Computed values

Formula & System & Theory & Remark & Result \\
\hline
amorphous Si$_{36}$O$_{75}$H$_6$ cell representing SiO$_2$ with one OH per six silicon atoms & one CH4 molecule, energetically preferred site in one glass model, centered 3.14 Å from the nearest atom of the unperturbed network, closest approach H–O at 2.69 Å, guest at rest & r²SCAN+rVV10 & the glass is a bond-switching model & 13th highest harmonic eigenfrequency of the guest with the glass immobilised 90 1/cm \\
the gas-phase reaction Mo(CO)5 + SiF(OH)(OSiH3)2 → MoH(OSiF(OSiH3)2)(CO)5 & second reactant: a molecular model of a silanol beside a fluoride; surface modeled: silica & ωB97M-V//ωB97X-D3(BJ) & - & κ$_{Eckart}$ (highest TS, 100 °C) 2.8; κ$_{Eckart}$ (highest TS, 200 °C) 1.9; κ$_{Eckart}$ (highest TS, 300 °C) 1.5; κ$_{Eckart}$ (highest TS, 400 °C) 1.3 \\